[r2SCAN+rVV10] In(101) on ZnGa2O4(001) (spinel structure): vertical distance across the interface = 1.66 Å
[r2SCAN+rVV10] Fm-3m Rh(100) on 4H SiC(10-10): minimum distance across the interface d_min = 2.00 Å, interface dipole Δ = -0.05 eV
[HSE06 + SOC] InxAl1−xP (x = 0.375)/GaAs1−xPx (x = 0.0625), pseudomorphic on GaAs(001): conduction-band edge of GaAs0.9375P0.0625 above that of In0.375Al0.625P = -0.006 eV, valence-band edge of In0.375Al0.625P above that of GaAs0.9375P0.0625 = -0.780 eV, calculated band gap of In0.375Al0.625P = 2.141 eV, calculated band gap of GaAs0.9375P0.0625 = 1.354 eV
[r2SCAN+rVV10] Fm-3m Rh(100) on Fm-3m CaO(100) (remark: this method failed a lab check: work of separation): separation work = 1.16 J/m²
[r2SCAN+rVV10 with HSE06 band edges] tetragonal SrO2(001) grown on rhombohedral GeTe(11-20): valence-band edge of SrO2 above that of GeTe = -1.70 eV, conduction-band edge of SrO2 above that of GeTe = 2.30 eV
[a dielectric-dependent hybrid + SOC] LaLuO3/BaxPb1−xHfO3 (x = 0.5), pseudomorphic on BaSnO3(001) (remark: this method failed a lab check: barrier for electrons): conduction-band edge of Ba0.5Pb0.5HfO3 above that of LaLuO3 = -2.131 eV
[r2SCAN+rVV10 with HSE06 band edges] Au(111) contact to 1L-α-In2Se3 (octahedral In down) (remark: this method failed a lab check: a barrier's change between two contacts, against spectra): barrier height Φ_Bn = -0.425 eV, barrier height Φ_Bp = 1.963 eV
[r2SCAN+rVV10] tetragonal CuAlSe2(110) grown on B3 BeTe(110): valence-band edge of CuAlSe2 above that of BeTe = -0.14 eV
[r2SCAN+rVV10 with HSE06 band edges] P6/mmm TaB2(10-12) on Fddd BaAu2P4(011) (remark: this method failed a lab check: a barrier's change between two metals on one substrate): barrier height Φ_Bn = 0.45 eV, barrier height Φ_Bp = 0.31 eV
[r2SCAN+rVV10 with HSE06 band edges] rhombohedral B6As(10-11) grown on B1 MgO(100): valence-band edge of B6As above that of MgO = -0.62 eV, conduction-band edge of B6As above that of MgO = -3.93 eV
[r²SCAN] CdSe(000-1) contacted by Hf5Ge3: interfacial energy per unit area (γ_int) = -0.33 J/m²
[HSE06 + SOC] Al0.4375Ga0.5625As0.5P0.5/InxGa1−xP (x = 0.9375), pseudomorphic on Al0.6875Ga0.3125As(001): conduction-band edge of In0.9375Ga0.0625P above that of Al0.4375Ga0.5625As0.5P0.5 = -0.333 eV, valence-band edge of Al0.4375Ga0.5625As0.5P0.5 above that of In0.9375Ga0.0625P = -0.060 eV, calculated band gap of Al0.4375Ga0.5625As0.5P0.5 = 1.844 eV, calculated band gap of In0.9375Ga0.0625P = 1.451 eV
[r2SCAN+rVV10 with HSE06 band edges] Pnnm CrB4(101) on Pnma PrScO3(101) (remark: this method failed a lab check: a barrier's change between two metals on one substrate; 4f levels left out): barrier height Φ_Bn = 2.58 eV, barrier height Φ_Bp = 3.48 eV
[r2SCAN+rVV10] tetragonal LaOF(001)/3C-Ag(100) (remark: this method missed its lab check): film's static dielectric constant along the surface normal = 10.7
[r2SCAN+rVV10 with HSE06 band edges] monoclinic CaGa4O7(110) with a fcc Cu(100) overlayer (remark: this method failed a lab check: a barrier's change between two metals on one substrate): barrier height Φ_Bn = 1.40 eV, barrier height Φ_Bp = 3.08 eV
[r2SCAN+rVV10] tetragonal TaO2(100)/tetragonal WSi2(101): separation work = 1.49 J/m², minimum distance across the interface d_min = 1.70 Å, V_CPD = -0.71 eV